{"compound": "tantalum(V) fluoride", "space_group": "C2/m", "method": "r2SCAN+rVV10", "distance to the next valence band [eV]": 0.00}
{"compound": "KFeInH6", "space_group": "P312", "method": "r²SCAN", "distance to the next valence band [eV]": 0.05}
{"compound": "K2CaCu2Br6", "space_group": "C2/m", "method": "r2SCAN+rVV10", "distance to the next valence band [eV]": 0.06}
{"compound": "Ba8AgAs5", "space_group": "I-4", "method": "r2SCAN+rVV10", "distance to the next valence band [eV]": 0.01}
{"compound": "C17H19ClO", "space_group": "P-1", "method": "r2SCAN+rVV10", "distance to the next valence band [eV]": 0.00}
{"compound": "SrSbF7", "space_group": "P-1", "method": "r²SCAN", "distance to the next valence band [eV]": 0.03}
{"compound": "PmSmY2N4", "space_group": "P2/m", "method": "r²SCAN", "distance to the next valence band [eV]": 0.00}
{"compound": "Rb2BePo2", "space_group": "Ibam", "method": "r2SCAN+rVV10", "distance to the next valence band [eV]": 0.05}
{"compound": "LiCdTeI", "space_group": "R3m", "method": "r2SCAN+rVV10", "distance to the next valence band [eV]": 0.00}
{"compound": "suredaite (PbSnS3)", "method": "r2SCAN+rVV10", "distance to the next valence band [eV]": 0.00}
{"compound": "Cs2NaVS4", "space_group": "P2_1/m", "method": "r2SCAN+rVV10", "distance to the next valence band [eV]": 0.01}
{"compound": "SrTeS3", "space_group": "P2_12_12_1", "method": "r2SCAN+rVV10", "distance to the next valence band [eV]": 0.22}
{"compound": "KSbS2", "space_group": "C2/c", "method": "r2SCAN+rVV10", "distance to the next valence band [eV]": 0.55}
{"compound": "C17H23NO4", "space_group": "P1", "method": "r2SCAN+rVV10", "distance to the next valence band [eV]": 0.25}
{"compound": "C28H26Cu2N6S4", "space_group": "P-1", "method": "r2SCAN+rVV10", "distance to the next valence band [eV]": 0.05}
{"compound": "Li2BaV2O7", "space_group": "R32", "method": "r²SCAN", "distance to the next valence band [eV]": 0.03}
{"compound": "potassium dibromotetranitroplatinate(IV)", "space_group": "P2_1/c", "method": "r²SCAN", "distance to the next valence band [eV]": 0.00}
{"compound": "KSnPS4", "space_group": "P21/c", "method": "r²SCAN", "distance to the next valence band [eV]": 0.00}
{"compound": "Y2OSe2", "space_group": "Pnma", "method": "r²SCAN", "distance to the next valence band [eV]": 0.12}
{"compound": "C10H10Cl2N2Si", "space_group": "P-1", "method": "r2SCAN+rVV10", "distance to the next valence band [eV]": 0.05}
{"compound": "Na2Si3P3", "space_group": "C2/m", "method": "r²SCAN", "distance to the next valence band [eV]": 0.04}
{"compound": "Na2TlAsCl6", "space_group": "R3", "method": "r2SCAN+rVV10", "distance to the next valence band [eV]": 1.01}
{"compound": "KNa2LiBr4", "space_group": "Cmcm", "method": "r2SCAN+rVV10", "distance to the next valence band [eV]": 0.00}
{"compound": "Ba2YInSe5", "space_group": "Cmc2_1", "method": "r2SCAN+rVV10", "distance to the next valence band [eV]": 0.02}
{"compound": "RbNa3Pa4S12", "space_group": "Im-3", "method": "r2SCAN+rVV10", "distance to the next valence band [eV]": 0.00}
{"compound": "Mg3HgS4", "space_group": "P-43m", "method": "r²SCAN", "distance to the next valence band [eV]": 0.00}
{"compound": "C3H6N14O2", "space_group": "P-1", "method": "r2SCAN+rVV10", "distance to the next valence band [eV]": 0.01}
{"compound": "C18H10Cl2N4O4", "space_group": "P-1", "method": "r2SCAN+rVV10", "distance to the next valence band [eV]": 0.14}
{"compound": "AgBi2VO6", "space_group": "R3", "method": "r²SCAN", "distance to the next valence band [eV]": 0.29}
{"compound": "C12H19N3O5", "space_group": "C2", "method": "r2SCAN+rVV10", "distance to the next valence band [eV]": 0.03}
{"compound": "C26H26O8", "space_group": "P-1", "method": "r2SCAN+rVV10", "distance to the next valence band [eV]": 0.16}
{"compound": "Na2GeAs2", "space_group": "Ibam", "method": "r2SCAN+rVV10", "distance to the next valence band [eV]": 0.31}